Simulation summary

* interstitial O₂ in a-InGaZnO with In:Ga:Zn = 1:1:2, next to a void, where at charge 0 it settles as molecular O₂ in the triplet state, both O atoms lacking bonds to metal cations: r2SCAN meta-GGA (remark: a learned potential made the glass; not checked against measurements, and a related check on crystals missed; one site in one model) effective U parameter (correlation energy) -0.05 eV
* interstitial oxygen in amorphous indium gallium zinc oxide (In:Ga:Zn = 4:2:3), site hosting a peroxide anion at net defect charge 0, cation–O distances 1.92 Å (Ga) and 2.08 Å (Zn) for one atom, 1.94 and 1.99 Å (both Zn) for the other: r2SCAN meta-GGA (remark: a learned potential made the glass; not checked against measurements, and a related check on crystals missed; a single hole may be bound too weakly; one site in one model) effective U parameter (correlation energy) -0.48 eV
* a C dangling bond (backed by three Si) near the interface of nitrided SiO2 on the polar faces of 4H-SiC, 1.0 Å into the 4H-SiC from interface 2, the C face, (000-1), of 4H-SiC against nitrided SiO2: HSE06 hybrid DFT (remark: one site in one model; this method failed its lab check) U_eff (q = 0) 1.92 eV
* O-vacancy defect near the interface between Al₂O₃ and Al₀.₂₅Ga₀.₇₅N(0001), 1.7 Å into amorphous Al₂O₃ from interface 2 (N face, (0001̄), of Al₀.₂₅Ga₀.₇₅N), site bonded to 3 Al: HISS (remark: one site in one model; the defect moves or rebonds away from this site; a lower structure may be missing; the same calculation in HSE06 missed its lab check) U_eff (q = +1) -0.85 eV